| Formula | Space group | Case | Method | Remark | Result |
|---|---|---|---|---|---|
| gas-phase ion-pair formation e⁻ + GeH3(iBu) → GeH2(iBu)⁺ + H⁻ + e⁻ | - | - | B2GP-PLYP-D3(BJ)//ωB97X-D3(BJ) | not checked against measurements | reaction threshold energy from thermochemistry at 0 K 9.85 eV |
| gallium zinc oxide (amorphous, 1 Ga per 2 Zn) | - | O vacancy (charge +1) | HSE06 on r²SCAN geometries | not checked against measurements; a learned potential made the glass; such forms are almost never the stable ones; some sites may ionize in a larger cell; some sites aren't minima in HSE06 | mean overall electron spin resonance rms line width due to In, Ga and H hyperfine structure across 26 sites 51.5 mT; narrowest overall EPR linewidth (standard deviation) from In, Ga and H hyperfine interactions across 26 sites 1.0 mT; total In, Ga and H hyperfine broadening of the ESR signal (1σ), highest of 26 sites 151.0 mT; 1σ spread over 26 sites in the rms width of the full EPR spectrum due to In, Ga and H hyperfine splittings 38.3 mT |
| c-Si | - | point defect Ni<sub>Si</sub>, charge -1, spin 1/2, about Cs symmetry, nucleus: Si with 4 Si at 2.36 to 2.39 Å, 3.86 Å from the atom with the most spin, mean of 2 alike | r²SCAN on HSE06 geometries | not the lowest state that a search found; the ground state is unsure; the isotropic part lacks core polarization | isotropic part of the ²⁹Si hyperfine tensor 5.51 MHz; A<sub>dip</sub>(²⁹Si) (A∥ = A<sub>iso</sub> + 2A_dip) 0.66 MHz |
| amorphous In-Ga-Zn oxide (In:Ga:Zn = 5:1:6) | - | In atom (bonded to 5 O; to 6 O without the defect; 2.66 Å from the defect) at an O vacancy (charge 0; the missing O was bonded to 2 In, 1 Ga and 1 Zn; nearest metals Ga at 1.6 Å, In at 1.8 Å, Zn at 2.3 Å, In at 2.7 Å and In at 3.5 Å) | HSE06 on r²SCAN geometries | such values missed their lab check, which had only other elements; a learned potential made the glass | ¹¹⁵In NMR quadrupolar coupling parameter C_Q -302 MHz |
| nickel replacing one host atom in the outermost plane of the tungsten (100) surface | - | - | BEEF-vdW on rescaled rev-vdW-DF2 geometries | the same calculation in rev-vdW-DF2 missed its lab check on pure metals | E<sub>f</sub>(Ni_W) referenced to solid W and FM bulk Ni -0.76 eV; energy of the impurity at this site relative to the same kind of site 4.6 Å deep (negative means more stable here) -1.93 eV |
| F_ad on free-standing ML GaSe | - | - | hybrid DFT (HSE06) | the same atoms are lower as another defect; not checked against measurements | ΔH<sub>f</sub>(q = 0) vs F<sub>2</sub> gas -1.43 eV |
| anatase-type TiO<sub>2</sub> with Zr occupying 1 of the Ti sites in 8 formula units | - | stress-free | DFT (LDA) | the same calculation in r2SCAN+rVV10 missed its lab check; these methods wrongly put other TiO2 phases below rutile | energy difference ΔE relative to the rutile structure -39.4 meV per formula unit |
| O vacancy decorated with 2 H atoms near the amorphous Al<sub>2</sub>O<sub>3</sub>/amorphous InGa<sub>3</sub>Zn<sub>2</sub>O<sub>8</sub> interface | - | 5.2 Å into the amorphous Al2O3 from interface 1 | DFT (r2SCAN) | one site in one model; shallow levels aren't counted; the passivant doesn't stay bonded at the defect | stable charge state at the a-InGa<sub>3</sub>Zn<sub>2</sub>O<sub>8</sub> VBM 4 e; stable defect charge for the Fermi level at the bottom of the conduction band of amorphous InGa<sub>3</sub>Zn<sub>2</sub>O<sub>8</sub> 2 e |
| alpha-quartz SiO<sub>2</sub> | No. 154 | Al<sub>Si</sub>–F<sub>O</sub>, charge 0, C1 symmetry | HSE06 at r²SCAN's lattice | - | mean Al–O distance (defect Al to 3 O neighbours) 1.688 Å; d(F–Si) at the defect 1.649 Å |
| InP | F-43m | ordered alloy with Sc on 1 of 8 In sites, neutral In7ScP8 cell of symmetry F-43m, in tension along [111], other stresses relaxed | HSE06 on r²SCAN geometries | on a coarse k-mesh that may miss the band edges | bandgap between the highest occupied and lowest unoccupied states at the maximum of the r2SCAN stress–strain curve (zero if the guest species contributes free carriers) 0.39 eV |
| amorphous InGaZnO<sub>4</sub> surface at a coverage of 6.9 OH per nm² | - | O atom (in HMoO3; bonded to Mo; accepting an H bond from O) of the adsorbed product of the step O-MoO2Cl* + H2O → O-MoO2(OH)* + HCl (earlier: MoO2Cl2 binds at O-H and loses Cl as HCl), coverage 0.86 per nm² | PBEsol ΔSCF on r²SCAN+rVV10 geometries | not checked against measurements; one small patch, and a learned potential made the glass; the surface is metastable, as it has a lower form; the product may have lower forms | O 1s binding energy shift relative to O bonded to Mo in gas-phase MoO<sub>2</sub>Cl<sub>2</sub> -2.43 eV |
| β-Si3N4(0001) with 6.0 OH and 6.0 NH per nm² | - | reaction C4H12NSi* + H2 → C4H13NSi + H* at a full inhibitor layer of bis(dimethylamino)dimethylsilane (bound by SiMe2(NMe2)2 + H* → SiC4H12N* + C2H7N; 2.0 per nm²), 1.50 nm² cell, gas at 10 Pa | transition-state theory on HSE06-D3(BJ)//r²SCAN+rVV10 | r2SCAN+rVV10 missed its lab check on layers' densities and losses; the slab has a lower form | Arrhenius parameter E<sub>a</sub> for the rate constant from the adsorbed state at 250 °C 2.56 eV; log10 k<sub>fwd</sub> (k<sub>fwd</sub> in s⁻¹, adsorbed reactant) at 250 °C -15.9; common logarithm of the rate coefficient for the reverse process (per second) at 250 °C -2.2; Arrhenius activation energy for desorption of the gaseous product at 250 °C 0.51 eV; log10 of the desorption rate constant of the gaseous product in s⁻¹ at 250 °C 11.8; log10 γ (γ = reaction probability per collision) at 250 °C -27.2 |
| a free-standing (001) film of 12 cation layers cut from polar orthorhombic (Pca21) Hf0.5Zr0.5O2 | - | polar axis c, Hf and Zr in alternate planes, with 2 H2O taken up on each face and 1 × (H⁺ taken off on the positive face and H⁺ added on the negative face) per 26 Å² cell | r²SCAN on r²SCAN+rVV10 geometries | not checked against measurements | surface energy σ (mean of both faces, relative to the crystal and free H2O at 0 K) -0.23 J m-2; ΔE vs. bulk m-phase (P21/c) and free H<sub>2</sub>O at 0 K 24.3 meV per cation; total energy of the corresponding bulk phase relative to the bulk m-phase (P21/c) 55.3 meV per cation |
| the reaction SiH2Cl2* → SiHCl2* + H* on Ni/Si-terminated NiSi(111) precovered with 1.9 acac per nm² | - | 1.54 nm² cell, acac: acetylacetonate | harmonic transition-state theory on optB88-vdW//rev-vdW-DF2 | the same calculation in rev-vdW-DF2 missed its lab check on clean surfaces' barriers | log10 of the rate constant of the forward reaction in s⁻¹ at 200 °C 12.9; log10 of the rate constant of the forward reaction in s⁻¹ at 300 °C 13.0; log10 of the rate constant of the forward reaction in s⁻¹ at 400 °C 13.0; common logarithm of the rate constant of the back reaction in s⁻¹ per site, at 300 °C and unit coverages 3.3; base-10 logarithm of the reaction probability per incident gas molecule at 300 °C, if not blocked by the layer -0.1 |
| CCHCC* decomposition to CHC* + C2* on an Si-terminated PtSi(011) slab with axes labelled so that b < a < c | - | - | r²SCAN+rVV10//rev-vdW-DF2 | the same calculation in rev-vdW-DF2 missed its lab check | activation energy (E<sub>a</sub>) relative to the adsorbed reactant state 2.14 eV |
| wurtzite-type Al<sub>0.67</sub>Sc<sub>0.33</sub>N(0001) capacitor with Ti-terminated TiN(111) electrodes at zero bias | - | 8 cation planes thick, ordered alloy with zigzag chains of the rarer cation, rock-salt TiN strained to fit the film, abrupt single-domain model, with 1/3 N removed for each outermost cation at its top interface, polarized toward the top interface | r²SCAN+rVV10 | not checked against measurements; the electrode is strained by up to 5.6%; includes any change in the interface's reconstruction | energy change from the stoichiometric interface (relative to N2 at 0 K, uncorrected) 3.48 eV per N removed |
| one Ca atom on a free-standing 1H-WSe<sub>2</sub> sheet with an isolated W vacancy | - | at its deepest site | r²SCAN+rVV10 | - | vertical displacement from the sheet midplane, upward positive 0.00 Å; QTAIM charge of Ca 1.33 e; Hirshfeld spin moment of Ca 0.08 μB; total magnetisation 2 μB; shortest Ca–Se distance d<sub>min</sub> 2.74 Å; shortest Ca–W distance d<sub>min</sub> 3.44 Å |
| gaseous Ru(O)H2 | - | name: dihydridooxoruthenium | binary-encounter-Bethe (BEB) theory on Hartree-Fock orbitals with an ωB97M-V threshold | not checked against measurements; Hartree-Fock's electronic state may differ from DFT's | total ionization cross section at an incident electron energy of 10 eV 0.0441 Å²; total ionization cross section at an incident electron energy of 12 eV 0.179 Å²; total ionization cross section at an incident electron energy of 15 eV 0.924 Å²; total ionization cross section at an incident electron energy of 20 eV 2.52 Å²; total ionization cross section at an incident electron energy of 30 eV 4.72 Å²; total ionization cross section at an incident electron energy of 50 eV 6.53 Å² |
| CH<sub>3</sub>CHC(O)CHCHCHCH/Rh(111) adsorption system | - | - | rev-vdW-DF2 | - | nearest surface Rh distance from adsorbate C 2.01 Å; nearest surface Rh distance from adsorbate O 2.08 Å; r<sub>max</sub>(C–C), adsorbate-internal bonds 1.50 Å; C–O bond length in the adsorbate 1.32 Å |
| ScH<sub>2</sub>⁻ + H dissociation channel of electron attachment to an isolated ScH<sub>3</sub> molecule | - | - | CCSD(T)//ωB97X-D3(BJ) | not checked against measurements | reaction threshold energy from thermochemistry at 0 K 2.26 eV |
| free pair of neutral fluorine and zinc atoms | - | lowest electronic state found, classical scattering by the repulsive part of the potential, by centre-of-mass energy | scalar-relativistic MP2 | not checked against measurements | momentum transfer cross-section σ<sub>mt</sub> at a collision energy of 100 eV 2.44 Å²; momentum transfer cross-section σ<sub>mt</sub> at a collision energy of 300 eV 1.40 Å²; momentum transfer cross-section σ<sub>mt</sub> at a collision energy of 1000 eV 0.666 Å²; momentum transfer cross-section σ<sub>mt</sub> at a collision energy of 3000 eV 0.306 Å² |
| wurtzite BeO | - | point defect Si<sub>Be</sub>, neutral, 1e20 defects/cm³ | HSE06 (partly with r²SCAN force constants) + T-matrix and Boltzmann transport | the same calculation in r2SCAN missed its lab check | avg. phonon-defect relaxation rate 1/τ<sub>def</sub> (f = 3 THz) 68 ns⁻¹; avg. phonon-defect relaxation rate 1/τ<sub>def</sub> (f = 4 THz) 83 ns⁻¹; avg. phonon-defect relaxation rate 1/τ<sub>def</sub> (f = 6 THz) 210 ns⁻¹; avg. phonon-defect relaxation rate 1/τ<sub>def</sub> (f = 8 THz) 170 ns⁻¹; avg. phonon-defect relaxation rate 1/τ<sub>def</sub> (f = 12 THz) 140 ns⁻¹; avg. phonon-defect relaxation rate 1/τ<sub>def</sub> (f = 16 THz) 150 ns⁻¹ |
| FeSi-type RuSi | No. 198 | point defect Se<sub>Si</sub> | DD-RSH-CAM | an unsure finite-size correction; spin-orbit coupling matters here, and is left out; a less sure level; a charge may not be stable; this method missed its lab check | (2+/+) double donor level above the valence band 0.21 eV; (2+/+) double donor level below the conduction band 0.25 eV |
| isolated slab of 2 cation layers cleaved from bulk brookite TiO<sub>2</sub> parallel to (010) | - | indexed on a 9.2 × 5.4 × 5.1 Å cell, bare | r²SCAN on r²SCAN+rVV10 geometries | not checked against measurements; the film left that phase as it relaxed, and what it became depends on the search | surface excess energy per unit area relative to the parent crystal, averaged over both sides 0.917 J m-2; magnitude of the vacuum-level step across the film 0.00 eV |
| amorphous phase of In-Ga-Zn-O with 3:1:2 cation stoichiometry | - | O atom (bonded to 1 In and 2 Zn; 2.31 Å from the defect) at interstitial H (charge -1; as a hydroxyl; nearest metals Zn at 2.4 Å, Zn at 2.4 Å, Zn at 2.6 Å, In at 2.6 Å and In at 2.7 Å) | HSE06 on r²SCAN geometries | such values missed their lab check; a learned potential made the glass; it may ionize in a larger cell; metals trap two of the electrons, and in HSE06 such forms are almost never as stable as charge +1 | ¹⁷O quadrupolar coupling constant C_Q 4.70 MHz |
| γ-MoNi<sub>3</sub> | - | averaged over orientations, single crystal with fully diffuse surfaces, with the a axis shorter than b | r²SCAN + a Boltzmann size-effect model | not checked against measurements; its bulk resistivity comes from a calculation that missed its lab check | electrical resistivity at T = 295 K for a square cross-section interconnect line with 5 nm width 80.7 μΩ-cm; electrical resistivity at T = 295 K for a square cross-section interconnect line with 10 nm width 58.2 μΩ-cm; electrical resistivity at T = 295 K for a square cross-section interconnect line with 20 nm width 47.2 μΩ-cm; electrical resistivity at T = 295 K for a square cross-section interconnect line with 50 nm width 41.0 μΩ-cm |
| anatase-type TiO<sub>2</sub> with Ge occupying 5 of the Ti sites in 8 formula units | - | one quasi-random cell, stress-free, space group P2, the ideal anatase cell's axes a ≤ b | DFT (LDA) | the same calculation in r2SCAN+rVV10 missed its lab check | a-axis soft-mode frequency 304 cm^-1; soft-mode frequency along the b axis 304 cm^-1; soft phonon frequency for polarization along c 337 cm^-1; relative contribution of the soft mode to the lattice dielectric constant along a 0.26; Δε<sub>soft</sub>/ε<sub>ion</sub> along b 0.26; soft-mode dielectric strength normalised to the sum over all polar phonons (E ∥ c) 0.12 |
| reaction H2* → 2 H* on Al-terminated θ-CuAl2(001) precovered with 2.7 (Cp) per nm² | - | 1.83 nm² cell | rev-vdW-DF2 | this method missed its lab check on clean surfaces' barriers | activation energy (E<sub>a</sub>) relative to the adsorbed reactant state 1.06 eV; reverse barrier referenced to the products adsorbed separately 1.04 eV; apparent activation energy relative to the gas-phase reactant 0.98 eV |
| alpha-Al<sub>2</sub>O<sub>3</sub> | No. 167 | Va<sub>O</sub>–Va<sub>O</sub>, charge 0, atom: Al with 4 O at 1.87 to 2.06 Å, 1.7 Å from the defect | PBEsol ΔSCF on r²SCAN geometries | such values missed their lab check, which had only other elements | Al 2p core-level shift (CLS) referenced to the ideal bulk crystal -0.78 eV |
| silicon interstitial in amorphous W<sub>4</sub>N | - | relaxed from the largest voids, mean over sites | PBEsol on r²SCAN geometries | not checked against measurements; a learned potential made the glass | heat of solution relative to bulk Si 0.13 eV |
| non-crystalline Al<sub>3</sub>O<sub>3</sub>N | - | reaction Al-N + H2O → Al-OH + H-N of one molecule with one Al-N bond, at one 1.87 Å bond picked for a low transition state, with the attacked Al bonded to 3 O and 1 N, and the leaving N to 4 Al at angles of 87°, 116° and 129° to the bond | r²SCAN+rVV10 | not checked against measurements; a learned potential made the glass; other bonds change too; the search is unsure in glasses with a metal | pre-reaction complex (PRC) formation energy from the free gas molecule and the empty glass host -0.20 eV |
| the second intermediate in the aqueous cleavage of the Si-N bond of Si(NH2)2F-NH2 (a cluster model of silicon nitride) by acid hydrolysis with H3O⁺ | - | 3 further explicit waters, etchant at 1 mol/L, associative path; at this point: adduct | B3LYP-D4/C-PCM | - | Si-N bond distance (bond to the leaving group) 1.958 Å; d(Si–O) of the new bond 1.851 Å; angle θ between the newly formed bond and the bond to the leaving group (LG) 175 deg |